LC-ωPBE-D3(BJ)/SMD//B3LYP-D4 predicts that the aqueous oxidation of the Ge-Ge bond of GeH(OH)2-GeH3 (a cluster model of germanium) by H2O2 (3 further explicit waters, etchant at 1 mol/L, multistep oxidation) (remark: this method missed its lab check; the change with temperature is unreliable; a lower path may exist; ωB97M-V's barriers for Ge and SiGe are far above those from measured etch rates) has a log₁₀(k<sub>TST</sub>/s⁻¹) per bond (80 °C, [etchant] = 1 M) of -12.8.
ωB97M-V/C-PCM//B3LYP-D4 gives aqueous Ge-Sn scission with HF as the etching species (GeF<sub>3</sub>-SnH<sub>3</sub> cluster for GeSn) (3 additional explicit water molecules, 1 M etchant, associative mechanism) (remark: this method missed its lab check; the change with temperature is unreliable) a log₁₀(k<sub>TST</sub>/s⁻¹) per bond (80 °C, [etchant] = 1 M) of -16.8.
r²SCAN-D4/SMD//B3LYP-D4 gives acid hydrolysis of the Ge–O bond in the GeO<sub>2</sub> cluster model GeCl<sub>2</sub>(OH)-OGeH<sub>3</sub> by aqueous H<sub>3</sub>O⁺ (3 additional explicit water molecules, 1 M etchant, associative mechanism) (remark: this method missed its lab check; the change with temperature is unreliable) a log₁₀(k<sub>TST</sub>/s⁻¹) per bond (80 °C, [etchant] = 1 M) of 2.9 and a log₁₀(k<sub>TST</sub>/s⁻¹) per bond (160 °C, [etchant] = 1 M) of 2.8.
PBE0-D3(BJ)/SMD//B3LYP-D4 predicts that the oxidation of the Ge–Si bond in Ge(OSiH<sub>3</sub>)<sub>2</sub>(SiH<sub>3</sub>)-SiH<sub>3</sub> (a cluster model of native-oxide-covered SiGe) by aqueous peracetic acid (1 M etchant, +3 explicit H2O, multi-step oxidation) (remark: this method missed its lab check; the change with temperature is unreliable; ωB97M-V's barriers for Ge and SiGe are far above those from measured etch rates) has a log₁₀(k<sub>TST</sub>/s⁻¹) per bond (80 °C, [etchant] = 1 M) of -0.4.
PBE0-D3(BJ)/SMD//B3LYP-D4 gives the aqueous cleavage of the Ge-Ge bond of GeH2F-GeH3 (a cluster model of germanium) by water (3 further explicit waters, in pure water, associative path) (remark: this method missed its lab check; the change with temperature is unreliable; ωB97M-V's barriers for Ge and SiGe are far above those from measured etch rates) a decadic logarithm of the Eyring–Polanyi rate per bond in s⁻¹ at 80 °C in neat water of -9.9 and a decadic logarithm of the Eyring–Polanyi rate per bond in s⁻¹ at 160 °C in neat water of -7.1.
PBE0-D3(BJ)/SMD//B3LYP-D4 gives aqueous-phase Ge–Si bond scission by OH⁻ in the Ge(OSiH<sub>3</sub>)<sub>2</sub>(SiH<sub>3</sub>)-SiH<sub>3</sub> model cluster for SiGe under native oxide (3 additional explicit water molecules, 1 M etchant, associative mechanism) (remark: this method missed its lab check; the change with temperature is unreliable; rough, as its top isn't a saddle; ωB97M-V's barriers for Ge and SiGe are far above those from measured etch rates) a log₁₀(k<sub>TST</sub>/s⁻¹) per bond (80 °C, [etchant] = 1 M) of 0.3.
DLPNO-CCSD(T)/CBS//B3LYP-D4 plus ωB97M-V/SMD solvation predicts that the reaction of [BF(OH)<sub>2</sub>-OH]⁻ with HF in water that breaks the B-O bond of the anion (with 3 extra water molecules treated explicitly, 1 mol L⁻¹ etchant, via a dissociative pathway) (remark: this method missed its lab check; the change with temperature is unreliable) has a log₁₀(k<sub>TST</sub>/s⁻¹) per bond (80 °C, [etchant] = 1 M) of 6.8.
r²SCAN-D4/SMD//B3LYP-D4 gives OH⁻-mediated In–N bond scission in the InN model cluster In(OH)<sub>2</sub>(H<sub>2</sub>O)-NHIn(OH)<sub>2</sub>(H<sub>2</sub>O) in water (3 additional explicit water molecules, 1 M etchant, hydrolysis) (remark: this method missed its lab check; the change with temperature is unreliable; the metal has fewer neighbors than in many solids, so may react far more easily than its film; the metal may hold too few waters; ωB97M-V's barriers on metals are below measured ones; forms with a further bridge, which can be much lower, were left out) a log₁₀(k<sub>TST</sub>/s⁻¹) per bond (80 °C, [etchant] = 1 M) of 4.8.
PBE0-D3(BJ)/SMD//B3LYP-D4 predicts that aqueous Ga-As scission with H<sub>3</sub>PO<sub>4</sub> as the etching species (Ga(OH)<sub>2</sub>(H<sub>2</sub>O)-AsH<sub>2</sub> cluster for GaAs) (6 additional explicit water molecules, 1 M etchant, pathway in which the metal first binds the incoming group) (remark: this method missed its lab check; the change with temperature is unreliable; the metal has fewer neighbors than in many solids, so may react far more easily than its film; the metal may hold too few waters; ωB97M-V's barriers on metals are below measured ones) has a log₁₀(k<sub>TST</sub>/s⁻¹) per bond (80 °C, [etchant] = 1 M) of 1.9 and a log₁₀(k<sub>TST</sub>/s⁻¹) per bond (160 °C, [etchant] = 1 M) of 3.8.
r²SCAN-D4/SMD//B3LYP-D4 gives aqueous-phase Si-N cleavage by HF + H<sub>3</sub>PO<sub>4</sub> in Si(NH<sub>2</sub>)<sub>2</sub>F-NHSiH<sub>3</sub> (SiN cluster model) (3 additional explicit water molecules, 1 M preassociated etchant, associative pathway) (remark: this method missed its lab check; the change with temperature is unreliable; probably overstates the barrier, as another protonated group would leave first; ωB97M-V's Si-N barriers are far below those from measured etch rates) a log10 of the reaction rate per bond in 1/s from the Eyring equation at 80 °C with the preassociated etchant complex at 1 M of 7.7 and a log10 of the reaction rate per bond in 1/s from the Eyring equation at 160 °C with the preassociated etchant complex at 1 M of 8.8.
PBE0-D3(BJ)/SMD//B3LYP-D4 predicts that aqueous-phase Si-N cleavage by HF + HCl in Si(OH)<sub>3</sub>-NHSiH<sub>3</sub> (SiN cluster model) (3 additional explicit water molecules, 1 M preassociated etchant, associative pathway) (remark: this method missed its lab check; the change with temperature is unreliable; ωB97M-V's Si-N barriers are far below those from measured etch rates) has a log10 of the reaction rate per bond in 1/s from the Eyring equation at 80 °C with the preassociated etchant complex at 1 M of 7.4.
ωB97M-V/C-PCM//B3LYP-D4 gives the aqueous reaction Si(OSiH<sub>3</sub>)<sub>2</sub>(NH<sub>2</sub>)-NHSiH<sub>3</sub> + H<sub>3</sub>O⁺ (acid hydrolysis of the Si-N bond, silicon oxynitride cluster model) (3 additional explicit water molecules, 1 M etchant, associative mechanism) (remark: this method missed its lab check; the change with temperature is unreliable; ωB97M-V's Si-N barriers are far below those from measured etch rates) a log₁₀(k<sub>TST</sub>/s⁻¹) per bond (80 °C, [etchant] = 1 M) of 7.7 and a log₁₀(k<sub>TST</sub>/s⁻¹) per bond (160 °C, [etchant] = 1 M) of 6.5.
PBE0-D3(BJ)/SMD//B3LYP-D4 gives the aqueous oxidation of the Si-As bond of Si(OH)3-AsH2 (a cluster model of arsenic-doped silicon) by HO2⁻ (1 M etchant, +3 explicit H2O, multi-step oxidation) (remark: this method missed its lab check; the change with temperature is unreliable) a log₁₀(k<sub>TST</sub>/s⁻¹) per bond (80 °C, [etchant] = 1 M) of 6.4.
ωB97M-V/C-PCM//B3LYP-D4 gives the wet-etch step in which aqueous NH<sub>2</sub>OH, reacting through its O, breaks the Ti-O bond of Ti(OH)<sub>3</sub>-OTi(OH)<sub>3</sub> (cluster model for TiO<sub>2</sub>) (3 additional explicit water molecules, 1 M etchant, direct pathway without adduct formation) (remark: this method missed its lab check; the change with temperature is unreliable; rough, as its top isn't a saddle; a lower path may exist; the metal has fewer neighbors than in many solids, so may react far more easily than its film; the metal may hold too few waters; ωB97M-V's barriers on metals are below measured ones; forms with a further bridge, which can be much lower, were left out) a log₁₀(k<sub>TST</sub>/s⁻¹) per bond (80 °C, [etchant] = 1 M) of 4.4.
r²SCAN-D4/SMD//B3LYP-D4 predicts that the aqueous cleavage of the B-N bond of B(OH)2-NHBH2 (a cluster model of boron nitride) by HF2⁻ (3 additional explicit water molecules, 1 M etchant, associative mechanism) (remark: this method missed its lab check; the change with temperature is unreliable) has a log₁₀(k<sub>TST</sub>/s⁻¹) per bond (80 °C, [etchant] = 1 M) of 3.0.
LC-ωPBE-D3(BJ)/SMD//B3LYP-D4 gives the aqueous reaction Si(NH<sub>2</sub>)(OH)<sub>2</sub>-OSiH<sub>3</sub> + H<sub>3</sub>O⁺ (acid hydrolysis of the Si-O bond, silicon oxynitride cluster model) (3 additional explicit water molecules, 1 M etchant, associative mechanism) (remark: this method missed its lab check; the change with temperature is unreliable; probably overstates the barrier, as another protonated group would leave first) a log₁₀(k<sub>TST</sub>/s⁻¹) per bond (80 °C, [etchant] = 1 M) of 7.4 and a log₁₀(k<sub>TST</sub>/s⁻¹) per bond (160 °C, [etchant] = 1 M) of 6.5.
DLPNO-CCSD(T)/CBS//B3LYP-D4 plus ωB97M-V/SMD solvation predicts that the cleavage of the Si–O bond in Si(OH)<sub>3</sub>-OH by aqueous HF<sub>2</sub>⁻ (no further explicit waters, etchant at 1 mol/L, associative path) (remark: this method missed its lab check; the change with temperature is unreliable; with so few waters the separated reactants lie too high, so the etchant seems too reactive) has a log₁₀(k<sub>TST</sub>/s⁻¹) per bond (80 °C, [etchant] = 1 M) of 7.5.
ωB97M-V/C-PCM//B3LYP-D4 gives the aqueous cleavage of the Si-Si bond of SiH2(OH)-Si(GeH3)3 (a cluster model of SiGe) by HF2⁻ (3 further explicit waters, etchant at 1 mol/L, associative path) (remark: this method missed its lab check; the change with temperature is unreliable) a log₁₀(k<sub>TST</sub>/s⁻¹) per bond (80 °C, [etchant] = 1 M) of 2.6.
DLPNO-CCSD(T)/CBS//B3LYP-D4 plus ωB97M-V/SMD solvation gives the reaction of Si(OH)<sub>3</sub>-F with aqueous H<sub>3</sub>O⁺ that breaks the Si-F bond by acid hydrolysis (3 additional explicit water molecules, 1 M etchant, associative mechanism) (remark: this method missed its lab check; the change with temperature is unreliable; probably too high, as the hydronium must stay beside the bond) a log₁₀(k<sub>TST</sub>/s⁻¹) per bond (80 °C, [etchant] = 1 M) of -4.9 and a log₁₀(k<sub>TST</sub>/s⁻¹) per bond (160 °C, [etchant] = 1 M) of -3.4.
LC-ωPBE-D3(BJ)/SMD//B3LYP-D4 predicts that the aqueous cleavage of the Ge-S bond of GeH2(OH)-SGeH3 (a cluster model of GeS2) by HBr (3 further explicit waters, etchant at 1 mol/L, its parts already together, direct path with no adduct) (remark: this method missed its lab check; the change with temperature is unreliable) has a log10 of the reaction rate per bond in 1/s from the Eyring equation at 80 °C with the preassociated etchant complex at 1 M of 0.8.
LC-ωPBE-D3(BJ)/SMD//B3LYP-D4 gives the aqueous cleavage of the Ta-O bond of TaO(OH)2-OTaO(OH)2 (a cluster model of Ta2O5) by acid hydrolysis with H3O⁺ (2 further explicit waters, etchant at 1 mol/L, hydrolysis) (remark: this method missed its lab check; the change with temperature is unreliable; the metal has fewer neighbors than in many solids, so may react far more easily than its film; the metal may hold too few waters; ωB97M-V's barriers on metals are below measured ones; forms with a further bridge, which can be much lower, were left out) a log₁₀(k<sub>TST</sub>/s⁻¹) per bond (80 °C, [etchant] = 1 M) of 2.6 and a log₁₀(k<sub>TST</sub>/s⁻¹) per bond (160 °C, [etchant] = 1 M) of 4.3.
PBE0-D3(BJ)/SMD//B3LYP-D4 predicts that the aqueous cleavage of the Si-O bond of Si(OSi(OH)3)(OH)2-OSi(OH)3 (a cluster model of SiO2) by HF (3 additional explicit water molecules, 1 M etchant, associative mechanism) (remark: this method missed its lab check; the change with temperature is unreliable) has a log₁₀(k<sub>TST</sub>/s⁻¹) per bond (80 °C, [etchant] = 1 M) of 3.5.
r²SCAN-D4/SMD//B3LYP-D4 predicts that the aqueous cleavage of the Si-C bond of Si(OH)3-CH2SiH3 (a cluster model of SiC or SiCO) by water (helped by NH3) (3 additional explicit water molecules, 1 M etchant, associative mechanism) (remark: this method missed its lab check; the change with temperature is unreliable) has a log₁₀(k<sub>TST</sub>/s⁻¹) per bond (80 °C, [etchant] = 1 M) of -7.5.
PBE0-D3(BJ)/SMD//B3LYP-D4 gives the aqueous cleavage of the Si-O bond of Si-OH at a corner of the cube Si8O12, whose other corners bear H (a cluster model of SiO2) by HF (3 additional explicit water molecules, 1 M etchant, associative mechanism) (remark: this method missed its lab check; the change with temperature is unreliable) a log₁₀(k<sub>TST</sub>/s⁻¹) per bond (80 °C, [etchant] = 1 M) of 3.6.